Computed values

## FeGa2O4 in I41/amd
HSE06 results
theoretical smallest direct gap: 2.16 eV

## orthorhombic RbNpWO6 in Imma
HSE06 results
theoretical smallest direct gap: 2.19 eV

## TlCuZrTe2Se in Cmcm
r2SCAN+rVV10 results
theoretical smallest direct gap: 0.07 eV
theoretical band gap with SOC: 0.00 eV

## Ba2MgIn2As4 in C2/m
HSE06 results
theoretical smallest direct gap: 1.17 eV
theoretical band gap with SOC: 0.63 eV

## orthorhombic LiBaPuS3 in Cmcm
HSE06 results
theoretical smallest direct gap: 2.00 eV

## Tl6PbCl8 in R-3
HSE06 results
theoretical smallest direct gap: 4.12 eV
theoretical band gap with SOC: 3.62 eV
theoretical direct gap E_g,dir with spin-orbit coupling included: 3.67 eV

## monoclinic Mn3Am2Sb4S12 in C2/m
HSE06 results
theoretical smallest direct gap: 0.54 eV

## monoclinic MgV2Ir3Sb3 in Cc
HSE06 results
theoretical smallest direct gap: 1.18 eV
theoretical band gap with SOC: 1.05 eV
theoretical direct gap E_g,dir with spin-orbit coupling included: 1.14 eV